First-principles data

Task: estimate the DFT (r2SCAN) result for tetragonal CaCo2Si3 (I4/mmm, tetragonal).
Answer: crystallographic density Dx 4.46 g/cc, E_compound − E_competing phases 153 meV/atom, cohesion energy 4.63 eV/atom and D(EF) 0.54 per eV per atom

Task: estimate the DFT (r2SCAN) result for tetragonal GeHfTe (P4/nmm, tetragonal).
Answer: crystallographic density Dx 8.83 g/cc, E_compound − E_competing phases -23 meV/atom, cohesion energy 4.93 eV/atom and D(EF) 0.20 per eV per atom
In experiments on it, the density is 9.88 g/cm³ (tetragonal, X-ray density).

Q: What does DFT (r2SCAN) give for orthorhombic Cl4HTl3 (Pmn2_1, orthorhombic)?
A: The crystallographic density Dx is 4.76 g/cc, the E_compound − E_competing phases is 52 meV/atom and the cohesion energy is 2.69 eV/atom.

Task: estimate the r2SCAN+U result for Ni16SnSi15O48 (P1).
Answer: crystallographic density Dx 4.27 g/cc and E_compound − E_competing phases 44 meV/atom